Calculations on Na5TaO5 (C2/c) with r²SCAN yield a max. phonon frequency of 766 cm-1, an average phonon frequency ⟨ω⟩ of 300 cm-1, a Debye temperature from the mean lattice vibrational frequency of 575 K, a width of the widest forbidden frequency range between phonon bands of 32 cm-1, a zero-point energy correction of 55.7 meV per atom and a specific heat at constant volume at 298 K of 0.600 kJ/(kg K).
Calculations on electron carriers in InAl3N4 (Cm, no. 8) with HSE06 + spin-orbit coupling yield a Seebeck coefficient α for a doping density of 1e+18/cm³ at 900 K of -467 μV K⁻¹, a Seebeck coefficient α for a doping density of 1e+19/cm³ at 900 K of -273 μV K⁻¹ and a Seebeck coefficient α for a doping density of 1e+20/cm³ at 900 K of -108 μV K⁻¹.
With r²SCAN, we obtain for Sm2O2(CN2) (P-3m1, no. 164) a root-mean-square displacement of samarium along the c axis at 298 K of 0.072 Å, a u_rms,⊥c(Sm, 298 K) of 0.071 Å, a root-mean-square displacement of carbon along the c axis at 298 K of 0.078 Å, a u_rms,⊥c(C, 298 K) of 0.091 Å, a root-mean-square displacement of oxygen along the c axis at 298 K of 0.085 Å and a u_rms,⊥c(O, 298 K) of 0.080 Å.
Calculations on electron carriers in SrMgH4 (Cmc21, no. 36) with r2SCAN + spin-orbit coupling yield a maximum S²σ/τ at 300 K of 12 ×10¹⁰ W/(m K² s), a maximum S²σ/τ at 600 K of 28 ×10¹⁰ W/(m K² s) and a maximum S²σ/τ at 900 K of 43 ×10¹⁰ W/(m K² s).
With r2SCAN+rVV10, we obtain for Ba2ScInS5 (Cmc21) a spontaneous polarization Ps of 31.2 μC/cm², an upper limit of the energy barrier to polarisation reversal of 77.0 meV per atom, a polar well depth ΔE per atom (upper bound) of 77.0 meV per atom, an upper bound on the ideal switching field of 75.4 MV/cm and an energy of the nonpolar reference structure relative to the polar phase of 77.0 meV per atom.
Calculations on BaMgBiF (P4/nmm, no. 129) (at 600 K) with r2SCAN+rVV10 yield a cutoff frequency for 50% of the phonon heat transport of 44 cm-1 and a cutoff frequency for 90% of the phonon heat transport of 106 cm-1.
Calculations on CaPdVO5 (P-1, no. 2) (at 600 K) with r²SCAN yield a cutoff frequency for 50% of the phonon heat transport of 68 cm-1 and a cutoff frequency for 90% of the phonon heat transport of 539 cm-1.
Calculations on SrCa2BN3 (P4/mmm, no. 123) with HSE06 + spin-orbit coupling yield an intrinsic carrier conc. (T = 600 K) of 1.1e+16 cm⁻³ and an intrinsic carrier conc. (T = 900 K) of 3.5e+17 cm⁻³.
With r2SCAN + spin-orbit coupling, we obtain for free holes in C4H14CaN2O7 (P-1, no. 2) a Seebeck coefficient α for a doping density of 1e+18/cm³ at 900 K of 771 μV K⁻¹, a Seebeck coefficient α for a doping density of 1e+19/cm³ at 900 K of 572 μV K⁻¹, a Seebeck coefficient α for a doping density of 1e+20/cm³ at 900 K of 374 μV K⁻¹ and a Seebeck coefficient α for a doping density of 1e+21/cm³ at 900 K of 174 μV K⁻¹.
With r²SCAN, we obtain for BaCu2SnS4 (P3121) a specific heat at constant volume at 298 K of 0.363 kJ/(kg K).
With r2SCAN+rVV10, we obtain for BaCaMnS3 (Cmcm) (remark: has imaginary modes; without LO-TO splitting) a highest Γ-point phonon frequency of 330 cm-1.
Calculations on BaAg2Hg2O4 (P4/nbm) with r²SCAN yield an E_above_hull of 0.0 meV per atom, a cohesion energy of 3.18 eV per atom, a crystal density of 8.24 g/cm^3 and an energy of formation including the spin-orbit interaction of -0.959 eV per atom.
Calculations on Na2Cd(SO4)2·2H2O (P21/c, no. 14) with r²SCAN (remark: without LO-TO splitting) yield a highest Γ-point phonon frequency of 3399 cm-1.
Calculations on AgIn5Se8 (P-42m, no. 111) (at 600 K) with r2SCAN+rVV10 yield a lattice thermal conductivity along the a axis within a single 100 nm grain of 0.89 W/mK, a grain-interior phonon thermal conductivity parallel to b at 100 nm grain size of 0.89 W/mK and a lattice thermal conductivity along the c axis within a single 100 nm grain of 0.33 W/mK.
Calculations on CaFe2O4-type BaDy2O4 with r²SCAN yield an optical dielectric constant of 4.05, an ε_ionic of 14.2, a refractive index n of 2.01, a birefringence magnitude of 0.032, an electronic zero-frequency reflectivity R(0) of 0.113 and an electronic contribution to the polarizability of 13.1 Å³ per formula unit.
Calculations on Hg2SnSiP4 (I-4) with r²SCAN (remark: signs depend on the cell's orientation) yield a piezoelectric matrix element d14 (strain-charge form) of 4.9 pC/N, a piezoelectric matrix element d15 (strain-charge form) of -1.4 pC/N, a piezoelectric matrix element d31 (strain-charge form) of -0.6 pC/N and a piezoelectric matrix element d36 (strain-charge form) of -4.2 pC/N.